Calculated properties

crystal & symmetry & system & method & remark & result \\
\hline
SnCl$_3$Br & Pmn2$_1$ & at p = 3 GPa & rVV10 & without LO-TO splitting & highest optical phonon frequency at Γ 368 cm⁻¹ \\
NbTiSi & P$\bar{6}$2m & - & r2SCAN+rVV10 & - & cell volume per atom 15.7 A^3/atom \\
YRhPt & Imma & - & MACE-MPA-0 (machine-learned potential) & - & shear modulus (VRH average) 52.86 GPa; aggregate Young's modulus Y (VRH) 142.0 GPa; Poisson's ratio from the Hill-averaged bulk and shear moduli 0.343; longitudinal sound velocity v$_l$ (polycrystalline) 4.389 km/s; speed of sound (shear waves, polycrystal) 2.144 km/s; Debye temperature from elastic wave velocities 270.5 K \\
NaAg$_3$HfS$_4$ & P$\bar{4}$3m & - & AM05 & - & E$_{form}$ -0.73 eV atom⁻¹ \\
CsGeFBr$_2$ & P2$_1$/m & - & hybrid DFT (HSE06) & - & density 3.954 g/cm^3; mean nearest-neighbour distance 2.491 angstrom; unit-cell parameter a 8.420 angstrom; b lattice parameter 4.294 angstrom; cell length c 9.310 angstrom; cell angle beta (conventional cell) 106.4 deg \\
Mg4ZnS3Se2 & R3m & -0.5% biaxial strain in the (0001) plane & vdW-DF-cx & - & cell volume per atom 23.9 A^3/atom \\
PtAu2In & P4/mmm & - & mBEEF & - & cell volume per atom 17.0 A^3/atom \\
Mo2NbIr & P42/mmc & - & DFT (r2SCAN) & - & mean density of states in a window of roughly ±0.2 eV centred on E$_F$ 1.155 states/eV per atom \\
AlVO$_4$ & P2/c & - & BLYP & - & cell volume per atom 9.7 A^3/atom \\
Pd$_4$Ge & Cmmm & - & hybrid DFT (HSE06) & - & E$_{form}$ -0.49 eV atom⁻¹ \\
SrB$_2$O$_4$ & Cccm & - & DFT (r2SCAN) & - & directional harmonic mean hole mass ⟨1/m$_h$*⟩⁻¹ 2.208 m₀ \\
Mg$_2$HfTiAg$_8$ & Immm & - & HSE03 & - & calculated E$_{gap}$ 0.00 eV \\
Zn2CdTeO6 & R3 & - & DFT (r2SCAN) & - & calculated E$_{gap}$ 1.70 eV \\
ZnTiF6 & C2/m & - & hybrid DFT (HSE06) & doubtful & directional harmonic mean hole mass ⟨1/m$_h$*⟩⁻¹ 1.170 m₀ \\
Co3V2O8 & P-1 & - & DFT (PBEsol) & - & net spin moment 0.54 μ_B/atom \\
Mg$_4$PdGa & I422 & - & PET-OMat-S (machine-learned potential) & - & c$_{44}$ 30.30 GPa; Poisson's ratio from the Hill-averaged bulk and shear moduli 0.321 \\